First-principles data

| formula | symmetry | functional | result |
|---|---|---|---|
| rhombohedral Gd₂H₄S | R3̄m | r²SCAN | 1/α at 30.4 nm (TDDFT) 19.4 nm; 1/α at 58.4 nm (TDDFT) 20.5 nm; reflectance at a wavelength of 30.4 nm from time-dependent density functional theory 1.16 %; reflectance at a wavelength of 58.4 nm from time-dependent density functional theory 3.6 %; α⁻¹(30.4 nm)/α⁻¹(58.4 nm) 0.90 |
| orthorhombic RbAlCl₄ | Fddd | LDA | 1/α at 30.4 nm (TDDFT) 145.3 nm; 1/α at 58.4 nm (TDDFT) 13.0 nm; reflectance at a wavelength of 30.4 nm from time-dependent density functional theory 0.29 %; reflectance at a wavelength of 58.4 nm from time-dependent density functional theory 5.3 %; α⁻¹(30.4 nm)/α⁻¹(58.4 nm) 11.2 |
| hexagonal BaSiS₃ | P6₃/mmc | r²SCAN | 1/α at 30.4 nm (TDDFT) 122.3 nm; 1/α at 58.4 nm (TDDFT) 8.0 nm; reflectance at a wavelength of 30.4 nm from time-dependent density functional theory 0.52 %; reflectance at a wavelength of 58.4 nm from time-dependent density functional theory 14.9 %; α⁻¹(30.4 nm)/α⁻¹(58.4 nm) 15.2 |
| hexagonal Li₅MgSiP | P6̄m2 | LDA | 1/α at 30.4 nm (TDDFT) 626.8 nm; 1/α at 58.4 nm (TDDFT) 101.2 nm; reflectance at a wavelength of 30.4 nm from time-dependent density functional theory 0.02 %; reflectance at a wavelength of 58.4 nm from time-dependent density functional theory 1.4 %; α⁻¹(30.4 nm)/α⁻¹(58.4 nm) 6.2 |
| TiSi2-type RuAl₂ | - | LDA | 1/α at 30.4 nm (TDDFT) 36.6 nm; 1/α at 58.4 nm (TDDFT) 20.1 nm; reflectance at a wavelength of 30.4 nm from time-dependent density functional theory 0.45 %; reflectance at a wavelength of 58.4 nm from time-dependent density functional theory 12.5 % |
| LiSi2P3 | Imm2 | LDA | 1/α at 30.4 nm (TDDFT) 242.1 nm; 1/α at 58.4 nm (TDDFT) 43.9 nm; reflectance at a wavelength of 30.4 nm from time-dependent density functional theory 0.16 %; reflectance at a wavelength of 58.4 nm from time-dependent density functional theory 6.6 %; α⁻¹(30.4 nm)/α⁻¹(58.4 nm) 5.5 |
| tetragonal Li₃HS | P4/mbm | LDA | 1/α at 30.4 nm (TDDFT) 597.4 nm; 1/α at 58.4 nm (TDDFT) 27.0 nm; reflectance at a wavelength of 30.4 nm from time-dependent density functional theory 0.08 %; reflectance at a wavelength of 58.4 nm from time-dependent density functional theory 5.1 %; α⁻¹(30.4 nm)/α⁻¹(58.4 nm) 22.1 |
| orthorhombic LiMg₂AlS₄ | Cmmm | LDA | 1/α at 30.4 nm (TDDFT) 518.9 nm; 1/α at 58.4 nm (TDDFT) 21.0 nm; reflectance at a wavelength of 30.4 nm from time-dependent density functional theory 0.18 %; reflectance at a wavelength of 58.4 nm from time-dependent density functional theory 9.3 %; α⁻¹(30.4 nm)/α⁻¹(58.4 nm) 24.7 |
| Ba2PaS6 | I-4m2 | LDA | 1/α at 30.4 nm (TDDFT) 57.7 nm; 1/α at 58.4 nm (TDDFT) 8.6 nm; reflectance at a wavelength of 30.4 nm from time-dependent density functional theory 0.62 %; reflectance at a wavelength of 58.4 nm from time-dependent density functional theory 14.1 %; α⁻¹(30.4 nm)/α⁻¹(58.4 nm) 6.7 |
| cubic Cs₂MgMnCl₆ | Fm3̄m | LDA | 1/α at 30.4 nm (TDDFT) 147.2 nm; 1/α at 58.4 nm (TDDFT) 9.5 nm; reflectance at a wavelength of 30.4 nm from time-dependent density functional theory 0.38 %; reflectance at a wavelength of 58.4 nm from time-dependent density functional theory 15.2 %; α⁻¹(30.4 nm)/α⁻¹(58.4 nm) 15.5 |
| L12 TaRh₃ | - | LDA | 1/α at 30.4 nm (TDDFT) 8.4 nm; 1/α at 58.4 nm (TDDFT) 4.6 nm; reflectance at a wavelength of 30.4 nm from time-dependent density functional theory 2.57 %; reflectance at a wavelength of 58.4 nm from time-dependent density functional theory 27.3 % |
| Mo2ReAlSi5 | I4mm | LDA | 1/α at 30.4 nm (TDDFT) 23.7 nm; 1/α at 58.4 nm (TDDFT) 15.3 nm; reflectance at a wavelength of 30.4 nm from time-dependent density functional theory 0.43 %; reflectance at a wavelength of 58.4 nm from time-dependent density functional theory 36.4 % |